When the band of the torsion of OH bonded to Hf (one mode per cell) at the reacting site after the step O-Hf(NEtMe)(OH)2* + H2O → O-Hf(OH)3* + HNEtMe (earlier: Hf(NEtMe)4 binds at O-H and loses NEtMe as HNEtMe, then H2O replaces the grafted group's NEtMe with OH, releasing HNEtMe (twice)) on α-cristobalite SiO2(101) with 4.9 single silanols per nm² (1.6 nm² cell) is calculated with r2SCAN+rVV10 (remark: not checked against measurements; the product may have lower forms; less sure, as it couples to atoms that were held), the infrared intensity (per cell, field normal to the surface) is 25 km/mol.